Computed values

Task: estimate the HSE06 on r²SCAN geometries result for a Ga atom (bonded to 4 O at 1.82 to 1.87 Å) in amorphous Ga-Zn-O with Ga:Zn = 1:1 (defect-free, melt-quenched sample 8) (remark: such values missed their lab check; a learned potential made the glass).
Answer: ⁷¹Ga quadrupole coupling constant (C_Q) 10.5 MHz

Task: estimate the LAK on r²SCAN geometries result for a Zn atom (bonded to 5 O; 3.23 Å from the defect) at interstitial H (charge -1; as a hydroxyl; nearest metals Zn at 2.3 Å, Zn at 2.4 Å, Zn at 2.6 Å, Ga at 2.6 Å and Zn at 2.6 Å) in amorphous Ga-Zn-O with Ga:Zn = 1:5 (remark: such values missed their lab check; a learned potential made the glass; metals trap two of the electrons, and in HSE06 such forms are almost never as stable as charge +1; includes a lasting rearrangement of the glass).
Answer: nuclear quadrupole coupling constant C_Q of ⁶⁷Zn -10.2 MHz

Task: estimate the HSE06 (relaxed in HSE06) result for amorphous gallium zinc oxide (1:2 Ga:Zn) with one O replaced by N (E_F − E_CBM = 0, vs. ½N2 and ½O2) (remark: a learned potential made the glass; not checked against measurements, and a related check on crystals missed).
Answer: root-mean-square deviation of the formation energy from its site average, charge +1 0.48 eV, root-mean-square deviation of the formation energy from its site average, charge 0 0.20 eV and root-mean-square deviation of the formation energy from its site average, charge -1 0.33 eV

Q: What does transition-state theory on r²SCAN+rVV10 give for the reaction Zr-O + H2 → Zr-H + H-O of one molecule with one Zr-O bond in Zr2Al2O7 with an amorphous structure (one typical reaction site, bond length 2.21 Å, first shell of the attacked Zr: 7 O, of the leaving O: 2 Al and 1 Zr at 97° and 139° to the bond) (remark: not checked against measurements; a learned potential made the glass; the search is unsure in glasses with a metal; includes the molecule's move from another atom, where it may react more easily; rough, as the saddle's unstable mode wasn't resolved; the attacked bond doesn't fully break; a higher saddle may lie on the way; no tunnelling or back reaction)?
A: The log10 rate coefficient (s⁻¹, molecule already at the bond, 400 °C) is 2.4 and the log10 rate coefficient (s⁻¹, molecule already at the bond, 900 °C) is 6.5.

Q: What does HSE06 give for a Zr atom (bonded to 6 O at 1.96 to 2.24 Å; 2.5 Å from the defect's centre; 0.7 Å into the amorphous ZrO2 from the interface) at an O vacancy (charge +2; 0.9 Å into the amorphous Al2O3 from the interface) in a stack of amorphous ZrO2 on an amorphous Al2O3 substrate (remark: one small model of the interface; includes a wider rearrangement of the stack; atoms move off their sites)?
A: The ground-state Zr partial charge from intrinsic atomic orbitals is 1.63 e.

Q: What does rev-vdW-DF2 give for the reaction Ru(EtCp)(dmpd)* + O* → Ru(dmpd)* + cyclo[C(CH2CH3)(O)CHCHCHCH]* on Ru(10-15) precovered with 5.9 O per nm² (1.69 nm² cell, dmpd: 2,4-dimethylpentadienyl) (remark: this method missed its lab check on clean surfaces' barriers; the layer rearranges into a higher form than its reference, and a lower one may exist; the barrier may be far too high, as the path may not begin at the reactant's lowest pose; the search may have missed a lower arrangement of the layer; the barrier may be too low, as DFT didn't follow the whole path; DFT didn't follow the whole path; the saddle is mainly another motion than the bond's breaking)?
A: The transition-state energy relative to the separately adsorbed reactants is 3.40 eV.

Task: estimate the r²SCAN+rVV10 result for an AbC BcA parallel bilayer of CdI2-structured ZnCl2 (atomic planes listed from the bottom, A/B/C for anions and a/b/c for cations).
Answer: interlayer distance between facing atomic planes 3.097 Å and layer-breathing mode (LBM) frequency for rigid layers 37.2 cm⁻¹

Q: What does PBEsol on r²SCAN geometries give for V solute in Ru2Al3 (I4/mmm) (rich limits from the elemental reference phases or the onset of spontaneous vacancy formation, neglecting secondary compound phases) (remark: the same calculation in r2SCAN missed its lab check; this route is in doubt)?
A: The equilibrium activation energy for diffusion by the Ru vacancy mechanism, relative to its most stable site (Ru-rich limit) is 7.66 eV and the equilibrium activation energy for diffusion by the Ru vacancy mechanism, relative to its most stable site (Al-rich limit) is 3.89 eV.

Task: estimate the CCSD(T)//ωB97X-D3(BJ) result for the gas-phase dissociative electron attachment e⁻ + TeMe(OtBu) → Te(OtBu)⁻ + CH3 (remark: not checked against measurements).
Answer: thermochemical threshold at 0 K 0.36 eV

Task: estimate the r2SCAN result for the Pt(Mg) defect in magnesium aluminate spinel (Fd-3m) (remark: the spin is unsure).
Answer: on-site magnetic moment of Pt in the +3 charge state, integrated over the PAW sphere 0.38 Bohr magnetons, on-site magnetic moment of Pt in the +2 charge state, integrated over the PAW sphere 1.07 Bohr magnetons, on-site magnetic moment of Pt in the +1 charge state, integrated over the PAW sphere 1.75 Bohr magnetons, on-site magnetic moment of Pt in the 0 charge state, integrated over the PAW sphere 1.33 Bohr magnetons and on-site magnetic moment of Pt in the -1 charge state, integrated over the PAW sphere 0.67 Bohr magnetons

Q: What does DD-PBE0 on HSE06 geometries give for the P(Si)–Al(Si) complex in hafnium silicate (I4_1/amd) (charge +1, spin 1/2, about Cs symmetry, nucleus: P with 4 O at 1.54 Å, part of the defect, 5.23 Å from the atom with the most spin)?
A: The spin density integrated over the atom's Voronoi cell is 0.000 electrons.

Task: estimate the r2SCAN result for aluminum phosphide (F-43m) (stretched along [110], otherwise unconstrained).
Answer: [001] lateral strain at a longitudinal tensile strain of 30% -20.6 %

Task: estimate the HSE06 result for an O vacancy with 2 N in place of 2 O beside it near the interface of amorphous Al2O3 on β-Ga2O3(-201) (at a depth of 1.1 Å inside the β-Ga2O3, measured from interface 1) (remark: one site in one model; a metastable level; this method missed its lab check).
Answer: (0/-1) CTL referenced to the VBM of β-Ga2O3 3.36 eV and (-1/-2) CTL referenced to the VBM of β-Ga2O3 3.15 eV

Task: estimate the ωB97X-D3(BJ) result for gaseous Ti(CH3)Cl2I.
Answer: total dipole moment 1.67 D

Task: estimate the HSE06 result for an O vacancy holding one H (charge 0; as H on metal; the missing O was bonded to 1 Ga and 3 Zn; nearest metals Zn at 1.7 Å, Zn at 1.9 Å, Ga at 2.1 Å, Zn at 2.2 Å and In at 3.4 Å) in glassy InGaZnO4 (remark: not checked against measurements; a learned potential made the glass; it may ionize in a larger cell).
Answer: energy relative to the average of the states with one more and one fewer electron (positive means this form is never stable) 1.02 eV

Q: What does r²SCAN on HSE06 geometries give for the W(Hf)–Al(Zr) complex in ordered Hf0.5Zr0.5O2 (Pc) (polar orthorhombic phase, Hf and Zr in alternate (001) planes, charge +2, spin 1/2, about C1 symmetry, nucleus: Zr with 7 O at 2.06 to 2.30 Å, 3.64 Å from the atom with the most spin) (remark: the isotropic part is numerically unsure by about 3 MHz; the isotropic part lacks core polarization; in a test radical the isotropic part was over 25% off the all-electron value)?
A: The ⁹¹Zr isotropic hyperfine coupling constant is 4.67 MHz.

Task: estimate the r²SCAN+rVV10 result for an O vacancy near the interface of amorphous Al2O3 on single-layer WSe2 (molecular O2 reference state, Fermi level at E_v of the WSe2 monolayer, site bonded to 3 Al lying 4.9 Å into amorphous Al2O3 from interface 2) (remark: one site in one model; not converged with the cell's size; a lower structure may be missing; not checked against measurements).
Answer: E_f (q = +2) 4.07 eV

Task: estimate the LAK on r²SCAN geometries result for an H atom (neighbours Ga at 1.67 Å (which has 4 O); nearest O at 2.43 and 2.56 Å) at an O vacancy holding one H (charge 0; as H on metal; the missing O was bonded to 1 In, 2 Ga and 1 Zn; nearest metals Ga at 1.9 Å, Zn at 2.1 Å, Ga at 2.5 Å, In at 2.7 Å and Ga at 3.3 Å) in amorphous In-Ga-Zn oxide (In:Ga:Zn = 2:3:1) (remark: a learned potential made the glass; it may ionize in a larger cell; this form is never the stable one in HSE06).
Answer: local s spin magnetization inside the PAW sphere 0.006 electrons

Task: estimate the r2SCAN result for vacancy-mediated migration of Cd in tantalum carbide (Fm-3m) (occupying the Ta lattice site, associated with a missing Ta atom) (remark: not checked against measurements).
Answer: solute–vacancy binding enthalpy at 0 K (positive when the pair is bound) -0.05 eV

Task: estimate the PBE0-D3(BJ)//ωB97X-D3(BJ) result for the gas-phase dissociation SbMe2Ph → SbMe2 + Ph (remark: not checked against measurements).
Answer: dissociation energy at 0 K 2.88 eV

Task: estimate the ωB97M-V//ωB97X-D3(BJ) result for the MoCl3···SiCl4 product complex formed by gas-phase abstraction from MoCl4 by SiCl3 (quartet spin state) (remark: not checked against measurements).
Answer: H − H(separated reactants) at 298 K -158.3 kJ/mol

Q: What does r²SCAN on HSE06 geometries give for the Vac(Zn)–Ag(Zn) complex in zinc oxide (charge 0, spin 1/2, about Cs symmetry, nucleus: O with 3 Zn at 2.01 Å, with the most spin) (remark: in a test radical the isotropic part was over 25% off the all-electron value)?
A: The isotropic ¹⁷O HFCC is -74.3 MHz and the ¹⁷O dipolar hyperfine coupling T (A∥ = a_iso + 2T) is -88.8 MHz.

Task: estimate the rev-vdW-DF2 result for CH3O adsorbed on Rh(111) precovered with 1.9 acac per nm² (1.57 nm² cell, acac: acetylacetonate).
Answer: q_Bader(ads) -0.42 e, Δφ on adsorption -0.18 eV and upper end of the adsorbate's harmonic vibrational spectrum 2998 cm⁻¹

Q: What does RPBE//r²SCAN+rVV10 give for the reaction As(CH3)3(g) → As(CH3)2* + CH3* (dissociative adsorption; As(CH3)2 goes to the P atom and CH3 to the In atom) at the two atoms of one dimer (bare In and bare P) on clean InP(001)-(2×4) mixed-dimer reconstruction (2.77 nm² surface cell) (remark: not checked against measurements)?
A: The ΔE_ads of the pre-reaction complex (negative when bound) is -0.35 eV and the E_rxn of the product vs. separated reactants is -0.14 eV.